Relaxed structures from a DFT study of W on Ge's site at the 30° Shockley partial in Ge (Fd-3m)

They can include metastable forms and reference structures, such as a clean host or a free molecule. Learned potentials proposed many of the starting structures, and made any amorphous part.

The defect in the dipole's cell (Ge575W, charge -1, net moment 1 μB), relaxed in r2SCAN:
576
Lattice="21.4749 -19.7064 0.976 20.3655 19.7064 -0.8394 0 0 16.0607" pbc="T T T"
Ge 12.511 9.422 -0.347
Ge 28.769 10.254 -0.277
Ge 17.222 6.148 -0.168
Ge 26.493 6.962 -0.189
Ge 19.52 9.421 -0.151
Ge 26.469 9.412 -0.197
Ge 14.847 10.244 -0.227
Ge 14.848 12.713 -0.166
Ge 21.942 2.861 -0.057
Ge 17.278 3.689 -0.098
Ge 24.245 3.686 -0.083
Ge 24.187 6.14 -0.138
Ge 19.545 6.962 -0.138
Ge 21.841 10.237 -0.146
Ge 21.846 12.696 -0.112
Ge 17.2 13.513 -0.127
Ge 24.163 13.514 -0.141
Ge 24.201 15.972 -0.072
Ge 17.284 15.971 -0.042
Ge 19.621 16.809 -0.026
Ge 19.746 -0.416 0.082
Ge 15.198 0.407 0.07
Ge 22.045 0.405 0.058
Ge 12.934 -0.428 0.152
Ge 12.968 -2.899 0.287
Ge 26.884 -2.867 0.25
Ge 31.583 -3.597 0.382
Ge 10.745 -6.301 0.463
Ge 31.644 -6.097 0.513
Ge 10.739 -3.895 0.461
Ge 8.407 -7.022 0.587
Ge 6.138 -2.895 0.705
Ge 33.944 -2.93 0.793
Ge 6.201 -0.409 0.881
Ge 3.944 0.427 0.981
Ge 41.289 -0.424 1.119
Ge 39.009 0.43 1.186
Ge 4.229 2.886 1.206
Ge 6.598 3.686 1.282
Ge 6.644 6.153 1.366
Ge 34.312 -0.506 1.458
Ge 34.57 3.752 1.52
Ge 34.586 6.194 1.552
Ge 8.992 6.939 1.574
Ge 11.335 10.274 1.623
Ge 32.27 2.968 1.727
Ge 13.71 6.14 1.74
Ge 29.958 7.01 1.676
Ge 29.942 9.449 1.698
Ge 9.598 -0.652 1.795
Ge 11.433 2.812 1.751
Ge 13.753 3.674 1.827
Ge 27.667 6.153 1.806
Ge 16.038 6.966 1.822
Ge 16.022 9.43 1.796
Ge 25.311 10.228 1.82
Ge 25.31 12.678 1.846
Ge 18.458 2.864 1.934
Ge 25.42 2.865 1.924
Ge 20.771 3.682 1.939
Ge 27.713 3.699 1.86
Ge 20.711 6.139 1.88
Ge 23.025 6.957 1.871
Ge 22.999 9.412 1.858
Ge 18.352 10.245 1.852
Ge 18.362 12.707 1.885
Ge 20.69 13.523 1.903
Ge 30.112 -0.395 2.022
Ge 25.555 0.408 2.013
Ge 20.744 15.983 1.984
Ge 23.068 16.809 1.96
Ge 16.286 -0.418 2.131
Ge 23.254 -0.417 2.055
Ge 11.748 0.385 2.132
Ge 18.586 0.41 2.087
Ge 18.768 -16.807 2.2
Ge 21.088 -15.98 2.178
Ge 21.067 -3.689 2.204
Ge 16.419 -2.874 2.223
Ge 23.379 -2.872 2.205
Ge 21.138 -13.523 2.252
Ge 16.523 -12.689 2.316
Ge 23.463 -12.706 2.265
Ge 16.522 -10.239 2.336
Ge 23.479 -10.245 2.294
Ge 18.833 -9.42 2.294
Ge 25.807 -9.432 2.339
Ge 18.81 -6.965 2.278
Ge 25.796 -6.968 2.315
Ge 14.17 -6.164 2.348
Ge 21.123 -6.146 2.265
Ge 14.127 -3.71 2.291
Ge 28.081 -3.684 2.301
Ge 28.123 -6.149 2.393
Ge 9.579 -3.009 2.435
Ge 30.399 -2.828 2.369
Ge 32.281 0.607 2.384
Ge 30.488 -10.282 2.501
Ge 11.895 -9.461 2.461
Ge 11.88 -7.022 2.482
Ge 32.855 -6.949 2.548
Ge 7.252 -6.217 2.614
Ge 7.275 -3.778 2.657
Ge 35.172 -6.033 2.785
W 35.176 -3.551 2.816
Ge 7.577 0.376 2.804
Ge 37.573 -2.877 2.921
Ge 2.827 -0.424 2.983
Ge 0.543 0.419 3.048
Ge 37.948 -0.443 3.203
Ge 7.8 2.825 3.271
Ge 35.672 0.357 3.364
Ge 35.703 2.857 3.474
Ge 10.176 6.085 3.619
Ge 33.431 7.008 3.576
Ge 10.171 3.588 3.683
Ge 31.105 3.877 3.691
Ge 31.095 6.284 3.692
Ge 12.51 6.949 3.718
Ge 12.512 9.435 3.663
Ge 28.787 10.236 3.736
Ge 17.215 6.144 3.847
Ge 26.506 6.967 3.823
Ge 26.476 9.418 3.816
Ge 14.848 10.262 3.788
Ge 14.861 12.741 3.801
Ge 14.948 2.856 3.88
Ge 28.873 2.888 3.865
Ge 17.27 3.683 3.919
Ge 24.255 3.683 3.929
Ge 24.199 6.14 3.875
Ge 19.539 6.96 3.878
Ge 19.519 9.42 3.86
Ge 21.841 10.239 3.868
Ge 21.853 12.699 3.896
Ge 17.203 13.538 3.894
Ge 24.173 13.516 3.871
Ge 24.222 15.976 3.936
Ge 28.914 0.417 3.995
Ge 21.951 2.863 3.956
Ge 17.262 16.006 3.961
Ge 19.603 16.815 4.013
Ge 19.795 -0.413 4.084
Ge 26.647 -0.415 4.072
Ge 15.073 0.404 4.119
Ge 22.094 0.408 4.06
Ge 22.217 -16.814 4.179
Ge 17.633 -15.983 4.239
Ge 24.556 -15.986 4.199
Ge 17.593 -3.694 4.23
Ge 24.561 -3.695 4.237
Ge 19.895 -2.868 4.2
Ge 12.765 -0.454 4.231
Ge 17.67 -13.526 4.302
Ge 24.617 -13.525 4.276
Ge 19.984 -12.7 4.27
Ge 26.956 -12.715 4.339
Ge 19.992 -10.242 4.298
Ge 22.311 -9.425 4.299
Ge 15.343 -6.972 4.343
Ge 22.291 -6.966 4.282
Ge 24.613 -6.153 4.307
Ge 17.648 -6.148 4.287
Ge 12.969 -2.902 4.308
Ge 26.877 -2.865 4.271
Ge 13.067 -10.267 4.437
Ge 26.984 -10.245 4.361
Ge 15.365 -9.422 4.353
Ge 29.334 -6.951 4.426
Ge 31.701 -3.617 4.426
Ge 29.321 -9.433 4.478
Ge 10.697 -6.173 4.487
Ge 31.669 -6.105 4.512
Ge 10.681 -3.71 4.492
Ge 8.404 -7.022 4.603
Ge 6.182 -2.924 4.71
Ge 6.398 -0.457 4.826
Ge 34.092 -2.826 4.882
Ge 4.097 0.409 4.945
Ge 32.319 0.654 4.951
Ge 41.235 -0.42 5.189
Ge 4.253 2.878 5.209
Ge 38.957 0.439 5.271
Ge 6.614 3.681 5.277
Ge 34.436 -0.415 5.351
Ge 6.657 6.151 5.37
Ge 34.589 3.775 5.495
Ge 32.286 3.004 5.614
Ge 34.592 6.211 5.559
Ge 9.002 6.943 5.585
Ge 11.347 10.281 5.643
Ge 29.956 7.012 5.74
Ge 29.942 9.45 5.739
Ge 11.402 2.795 5.78
Ge 13.736 3.657 5.847
Ge 13.699 6.13 5.759
Ge 27.662 6.156 5.828
Ge 16.031 6.958 5.836
Ge 16.02 9.427 5.806
Ge 25.31 10.225 5.835
Ge 30.272 -0.364 5.923
Ge 18.463 2.865 5.944
Ge 25.415 2.867 5.947
Ge 20.774 3.684 5.95
Ge 27.708 3.703 5.869
Ge 20.714 6.14 5.89
Ge 23.027 6.956 5.88
Ge 22.998 9.411 5.87
Ge 18.353 10.24 5.863
Ge 18.371 12.704 5.889
Ge 25.304 12.675 5.866
Ge 20.701 13.52 5.914
Ge 20.763 15.979 5.989
Ge 23.088 16.809 5.968
Ge 16.324 -0.42 6.095
Ge 23.227 -0.417 6.103
Ge 18.613 0.411 6.068
Ge 25.519 0.411 6.076
Ge 18.761 -16.799 6.237
Ge 21.083 -15.973 6.205
Ge 21.064 -3.689 6.221
Ge 16.423 -2.876 6.228
Ge 23.375 -2.872 6.222
Ge 21.136 -13.517 6.272
Ge 16.53 -12.681 6.322
Ge 23.461 -12.696 6.284
Ge 23.482 -10.236 6.311
Ge 18.836 -9.416 6.311
Ge 18.809 -6.962 6.298
Ge 25.807 -6.956 6.33
Ge 21.121 -6.145 6.283
Ge 14.132 -3.714 6.312
Ge 28.113 -3.659 6.312
Ge 11.572 0.359 6.255
Ge 16.525 -10.232 6.351
Ge 11.895 -9.465 6.448
Ge 25.813 -9.422 6.356
Ge 11.884 -7.028 6.445
Ge 14.176 -6.167 6.355
Ge 28.14 -6.131 6.401
Ge 30.454 -2.806 6.363
Ge 30.495 -10.276 6.515
Ge 32.843 -6.938 6.571
Ge 7.245 -6.223 6.635
Ge 9.547 -2.999 6.584
Ge 7.252 -3.786 6.705
Ge 35.189 -6.145 6.793
Ge 35.224 -3.671 6.912
Ge 2.903 -0.423 6.942
Ge 7.39 0.413 6.929
Ge 37.589 -2.876 6.971
Ge 0.619 0.42 7.021
Ge 9.528 -0.646 7.259
Ge 37.742 -0.407 7.253
Ge 7.763 2.847 7.305
Ge 35.449 0.484 7.409
Ge 35.662 2.941 7.504
Ge 10.166 6.088 7.638
Ge 33.433 7.012 7.59
Ge 10.152 3.593 7.705
Ge 31.156 3.707 7.702
Ge 31.138 6.167 7.706
Ge 12.504 6.944 7.735
Ge 12.513 9.428 7.681
Ge 26.494 6.963 7.84
Ge 26.47 9.412 7.832
Ge 14.853 10.241 7.806
Ge 28.771 10.252 7.751
Ge 14.874 12.712 7.827
Ge 29.077 0.443 7.947
Ge 14.963 2.856 7.891
Ge 28.87 2.892 7.874
Ge 17.278 3.689 7.93
Ge 24.245 3.686 7.945
Ge 17.223 6.148 7.859
Ge 24.188 6.141 7.891
Ge 19.545 6.962 7.891
Ge 19.521 9.421 7.875
Ge 21.843 10.236 7.883
Ge 21.849 12.695 7.915
Ge 17.216 13.522 7.901
Ge 24.166 13.514 7.889
Ge 21.942 2.862 7.972
Ge 17.279 15.984 7.979
Ge 24.206 15.971 7.959
Ge 19.621 16.809 8.013
Ge 19.745 -0.415 8.111
Ge 26.767 -0.41 8.056
Ge 15.199 0.407 8.099
Ge 22.044 0.406 8.086
Ge 22.236 -16.814 8.188
Ge 24.573 -15.987 8.204
Ge 17.582 -3.692 8.246
Ge 24.568 -3.687 8.247
Ge 19.884 -2.87 8.214
Ge 12.934 -0.428 8.182
Ge 17.619 -15.965 8.263
Ge 17.662 -13.512 8.321
Ge 24.626 -13.525 8.284
Ge 19.981 -12.697 8.288
Ge 26.966 -12.72 8.349
Ge 19.994 -10.239 8.314
Ge 22.314 -9.421 8.315
Ge 22.297 -6.962 8.296
Ge 17.636 -6.147 8.304
Ge 24.62 -6.147 8.32
Ge 12.968 -2.9 8.316
Ge 26.893 -2.863 8.28
Ge 26.989 -10.247 8.374
Ge 15.359 -9.427 8.37
Ge 15.331 -6.977 8.361
Ge 29.332 -6.942 8.443
Ge 13.049 -10.247 8.454
Ge 29.326 -9.428 8.493
Ge 10.746 -6.303 8.493
Ge 31.669 -6.086 8.54
Ge 10.74 -3.896 8.49
Ge 31.677 -3.587 8.473
Ge 8.408 -7.023 8.616
Ge 6.142 -2.895 8.736
Ge 34.047 -2.824 8.914
Ge 6.204 -0.409 8.913
Ge 3.949 0.429 9.014
Ge 41.292 -0.423 9.151
Ge 39.007 0.421 9.216
Ge 4.232 2.888 9.237
Ge 6.601 3.689 9.313
Ge 34.274 -0.382 9.415
Ge 6.647 6.157 9.397
Ge 34.563 3.779 9.551
Ge 34.581 6.215 9.586
Ge 8.996 6.943 9.605
Ge 29.957 7.014 9.709
Ge 29.941 9.451 9.731
Ge 11.347 10.273 9.661
Ge 9.6 -0.653 9.826
Ge 11.434 2.811 9.78
Ge 32.26 3.001 9.759
Ge 13.711 6.139 9.77
Ge 27.665 6.156 9.836
Ge 16.028 9.421 9.827
Ge 13.754 3.673 9.857
Ge 27.71 3.702 9.889
Ge 20.712 6.139 9.909
Ge 16.041 6.958 9.851
Ge 23.025 6.956 9.9
Ge 23 9.411 9.888
Ge 18.356 10.239 9.88
Ge 25.312 10.227 9.85
Ge 18.369 12.702 9.913
Ge 25.311 12.677 9.877
Ge 20.698 13.519 9.933
Ge 30.096 -0.389 10.047
Ge 25.55 0.411 10.041
Ge 18.458 2.864 9.963
Ge 25.417 2.868 9.953
Ge 20.771 3.682 9.968
Ge 20.751 15.978 10.012
Ge 23.075 16.807 9.991
Ge 23.25 -0.415 10.084
Ge 18.586 0.41 10.117
Ge 18.765 -16.812 10.236
Ge 21.087 -15.983 10.211
Ge 21.062 -3.689 10.231
Ge 23.373 -2.87 10.229
Ge 16.286 -0.418 10.161
Ge 11.749 0.384 10.162
Ge 21.137 -13.525 10.283
Ge 16.524 -12.682 10.346
Ge 23.463 -12.706 10.295
Ge 23.479 -10.245 10.325
Ge 18.834 -9.417 10.324
Ge 18.809 -6.963 10.309
Ge 25.797 -6.967 10.345
Ge 21.122 -6.145 10.294
Ge 14.127 -3.71 10.322
Ge 28.082 -3.679 10.333
Ge 16.419 -2.874 10.253
Ge 16.522 -10.234 10.368
Ge 25.809 -9.431 10.369
Ge 14.17 -6.164 10.378
Ge 28.126 -6.145 10.422
Ge 30.404 -2.82 10.403
Ge 32.246 0.644 10.402
Ge 30.493 -10.276 10.533
Ge 11.895 -9.461 10.494
Ge 11.88 -7.022 10.514
Ge 9.582 -3.01 10.465
Ge 32.842 -6.946 10.588
Ge 7.254 -6.218 10.644
Ge 7.278 -3.779 10.688
Ge 35.192 -6.164 10.804
Ge 7.58 0.375 10.835
Ge 35.238 -3.696 10.889
Ge 37.609 -2.897 10.977
Ge 2.829 -0.426 11.013
Ge 0.545 0.416 11.078
Ge 37.894 -0.439 11.218
Ge 35.636 0.392 11.345
Ge 7.8 2.824 11.302
Ge 35.697 2.88 11.5
Ge 10.175 6.082 11.649
Ge 33.429 7.011 11.615
Ge 10.171 3.585 11.713
Ge 31.1 3.884 11.732
Ge 31.091 6.291 11.73
Ge 12.51 6.941 11.749
Ge 12.513 9.425 11.701
Ge 26.476 9.418 11.848
Ge 14.853 10.237 11.822
Ge 28.787 10.237 11.769
Ge 14.949 2.855 11.91
Ge 28.868 2.893 11.895
Ge 17.271 3.68 11.949
Ge 17.217 6.14 11.878
Ge 24.198 6.14 11.906
Ge 19.54 6.958 11.908
Ge 26.505 6.967 11.854
Ge 19.521 9.417 11.892
Ge 21.842 10.236 11.898
Ge 14.871 12.706 11.852
Ge 21.855 12.696 11.929
Ge 17.21 13.517 11.927
Ge 24.175 13.514 11.901
Ge 28.901 0.424 12.022
Ge 21.95 2.863 11.986
Ge 24.254 3.684 11.96
Ge 17.26 15.979 12.015
Ge 24.227 15.973 11.966
Ge 19.601 16.806 12.035
Ge 19.794 -0.412 12.114
Ge 26.636 -0.413 12.101
Ge 15.073 0.403 12.149
Ge 22.093 0.409 12.091
Ge 22.217 -16.818 12.21
Ge 24.557 -15.987 12.229
Ge 19.894 -2.868 12.229
Ge 17.633 -15.981 12.27
Ge 17.668 -13.524 12.332
Ge 24.617 -13.526 12.306
Ge 19.983 -12.702 12.3
Ge 19.99 -10.244 12.328
Ge 22.309 -9.427 12.328
Ge 22.287 -6.968 12.311
Ge 24.608 -6.155 12.334
Ge 17.648 -6.148 12.318
Ge 17.592 -3.694 12.26
Ge 24.544 -3.697 12.259
Ge 12.97 -2.902 12.339
Ge 26.853 -2.864 12.289
Ge 12.766 -0.455 12.262
Ge 26.957 -12.715 12.37
Ge 26.983 -10.245 12.391
Ge 15.364 -9.42 12.386
Ge 15.342 -6.97 12.374
Ge 13.066 -10.264 12.472
Ge 29.322 -9.432 12.511
Ge 29.33 -6.949 12.457
Ge 10.698 -6.174 12.518
Ge 10.682 -3.711 12.524
Ge 31.676 -3.604 12.477
Ge 8.404 -7.022 12.635
Ge 31.669 -6.098 12.556
Ge 6.185 -2.925 12.739
Ge 34.068 -2.86 12.878
Ge 6.399 -0.458 12.856
Ge 4.097 0.407 12.975
Ge 32.312 0.628 12.968
Ge 41.225 -0.427 13.211
Ge 4.253 2.876 13.24
Ge 34.445 -0.437 13.327
Ge 38.938 0.411 13.292
Ge 6.614 3.678 13.307
Ge 6.655 6.149 13.401
Ge 34.588 3.759 13.535
Ge 32.289 2.982 13.64
Ge 34.592 6.2 13.594
Ge 9 6.939 13.615
Ge 11.342 10.273 13.678
Ge 11.402 2.793 13.811
Ge 13.699 6.125 13.791
Ge 29.954 7.014 13.778
Ge 16.022 9.417 13.845
Ge 29.941 9.451 13.774
Ge 30.252 -0.366 13.949
Ge 13.736 3.654 13.878
Ge 27.707 3.703 13.902
Ge 20.714 6.14 13.922
Ge 27.661 6.157 13.86
Ge 16.032 6.952 13.868
Ge 23.027 6.956 13.912
Ge 22.998 9.41 13.902
Ge 18.354 10.233 13.895
Ge 25.31 10.225 13.866
Ge 18.37 12.695 13.932
Ge 25.304 12.674 13.898
Ge 20.699 13.516 13.946
Ge 18.463 2.865 13.977
Ge 25.414 2.867 13.979
Ge 20.774 3.683 13.982
Ge 20.763 15.976 14.016
Ge 23.088 16.808 13.994
Ge 16.324 -0.419 14.127
Ge 23.226 -0.418 14.134
Ge 18.614 0.41 14.1
Ge 25.517 0.411 14.11
Ge 21.074 -15.986 14.233
Ge 18.749 -16.821 14.262
Ge 21.129 -13.527 14.302
Ge 23.455 -12.704 14.314
Ge 23.476 -10.243 14.34
Ge 18.834 -9.419 14.341
Ge 18.807 -6.964 14.329
Ge 21.12 -6.147 14.313
Ge 14.133 -3.713 14.343
Ge 21.061 -3.69 14.251
Ge 28.065 -3.67 14.325
Ge 16.424 -2.875 14.26
Ge 23.371 -2.873 14.252
Ge 11.572 0.358 14.286
Ge 16.528 -12.685 14.354
Ge 16.523 -10.235 14.382
Ge 25.806 -9.429 14.386
Ge 25.796 -6.964 14.358
Ge 14.176 -6.166 14.387
Ge 28.126 -6.14 14.43
Ge 30.379 -2.808 14.371
Ge 30.492 -10.281 14.547
Ge 11.895 -9.464 14.482
Ge 11.884 -7.027 14.478
Ge 32.832 -6.947 14.611
Ge 9.547 -2.999 14.615
Ge 7.244 -6.223 14.666
Ge 7.252 -3.786 14.737
Ge 35.185 -6.179 14.828
Ge 35.218 -3.709 14.885
Ge 37.583 -2.898 15.011
Ge 2.897 -0.424 14.969
Ge 0.611 0.415 15.048
Ge 7.389 0.412 14.959
Ge 9.527 -0.647 15.289
Ge 37.747 -0.429 15.287
Ge 7.762 2.846 15.335
Ge 35.436 0.395 15.459
Ge 35.65 2.878 15.533
Ge 33.434 7.005 15.624
Ge 10.151 3.591 15.735
Ge 31.163 3.691 15.736
Ge 10.165 6.085 15.669
Ge 31.141 6.155 15.736
Ge 12.503 6.94 15.765
Ge 14.964 2.855 15.922
Ge 28.872 2.889 15.906
Ge 29.081 0.441 15.988
Ge 26.77 -0.413 16.087
Ge 22.233 -16.818 16.216
Ge 24.57 -15.99 16.233
Ge 19.886 -2.871 16.248
Ge 17.604 -15.99 16.289
Ge 24.622 -13.529 16.314
Ge 19.974 -12.707 16.318
Ge 19.989 -10.247 16.344
Ge 22.309 -9.426 16.345
Ge 22.294 -6.966 16.326
Ge 17.637 -6.148 16.335
Ge 17.584 -3.692 16.278
Ge 24.562 -3.689 16.278
Ge 17.653 -13.53 16.35
Ge 26.962 -12.725 16.379
Ge 26.982 -10.254 16.404
Ge 15.358 -9.429 16.401
Ge 15.331 -6.978 16.392
Ge 24.616 -6.15 16.351
Ge 13.05 -10.252 16.485
Ge 29.317 -9.437 16.524
Ge 29.317 -6.954 16.471
